DFT results

Crystal	Space group	System	Method	Remark	Isotropic ¹⁷⁷Hf hyperfine coupling a [MHz]	Axial ¹⁷⁷Hf hyperfine coupling b (A∥ = a + 2b) [MHz]
monoclinic hafnium oxide	P2_1/c	Cr-on-Hf substitution, charge +1, spin 1/2, about C1 symmetry, nucleus: Hf with 7 O at 2.02 to 2.25 Å, 3.1 Å from the atom with the most spin	r²SCAN on HSE06 geometries	hardly checked against measurements for such a metal; the isotropic part lacks core polarization	33.3	1.79